Calculated properties

- orthorhombic YOF (Pnma), negative charge carriers (e⁻): HSE06+SOC thermopower at 600 K for a doping level of 1e+18 cm⁻³ -827 μV K⁻¹, thermopower at 600 K for a doping level of 1e+19 cm⁻³ -628 μV K⁻¹, thermopower at 600 K for a doping level of 1e+20 cm⁻³ -430 μV K⁻¹, thermopower at 600 K for a doping level of 1e+21 cm⁻³ -233 μV K⁻¹
- orthorhombic In$_2$AlN$_3$ (Cmc2$_1$), negative charge carriers (e⁻): HSE06+SOC thermopower at 600 K for a doping level of 1e+18 cm⁻³ -367 μV K⁻¹, thermopower at 600 K for a doping level of 1e+19 cm⁻³ -181 μV K⁻¹, thermopower at 600 K for a doping level of 1e+20 cm⁻³ -57 μV K⁻¹
- YHfF7 (P21): r2SCAN (remark: signs depend on the cell's orientation) Pockels tensor component r$_{22}$ (electronic part) 0.01 pm/V, Pockels tensor component r$_{32}$ (electronic part) 0.02 pm/V, Pockels tensor component r$_{12}$ (electronic part) 0.00 pm/V, Pockels tensor component r$_{43}$ (electronic part) 0.02 pm/V, Pockels tensor component r$_{52}$ (electronic part) 0.03 pm/V, Pockels tensor component r$_{61}$ (electronic part) 0.00 pm/V
- triclinic BaVF$_6$ (P$\bar{1}$): r²SCAN+U nearest-neighbour bond length d(V–F) 1.81 Å, nearest-neighbour bond length d(Ba–F) 2.77 Å
- tetragonal Al$_2$SiSe (I$\bar{4}$2d): r2SCAN Al c-axis RMS displacement at 298 K 0.101 Å, rms thermal displacement of Al atoms normal to the c axis at 298 K 0.102 Å, Si c-axis RMS displacement at 298 K 0.094 Å, rms thermal displacement of Si atoms normal to the c axis at 298 K 0.096 Å, Se c-axis RMS displacement at 298 K 0.091 Å, rms thermal displacement of Se atoms normal to the c axis at 298 K 0.090 Å
- Heusler TmCu2In: r2SCAN electron-phonon resistivity at 300 K 15.0 μΩ·cm
- orthorhombic Ba$_2$MnS$_3$ (Pnma): r²SCAN+rVV10 average phonon frequency of the Ba atoms 92 cm-1, average phonon frequency of the Mn atoms 170 cm-1, average phonon frequency of the S atoms 206 cm-1
- orthorhombic Mg$_3$HgS$_4$ (Pmn2$_1$): r2SCAN (remark: signs depend on the cell's orientation) ionic contribution to the electro-optic coefficient r$_{33}$ 0.66 pm/V, ionic contribution to the electro-optic coefficient r$_{13}$ -0.71 pm/V, ionic contribution to the electro-optic coefficient r$_{51}$ -0.55 pm/V, ionic contribution to the electro-optic coefficient r$_{23}$ -0.42 pm/V, ionic contribution to the electro-optic coefficient r$_{42}$ -0.35 pm/V